| formula | symmetry | theory | remark | mixing enthalpy with respect to R-3m Hf<sub>3</sub>VN<sub>4</sub> and R-3m Hf<sub>3</sub>NbN<sub>4</sub> [meV per atom] |
|---|---|---|---|---|
| Hf<sub>6</sub>NbVN<sub>8</sub> | P2/m, No. 10 | PBE | doubtful: it includes the strain energy of another functional's geometry | 1.962 |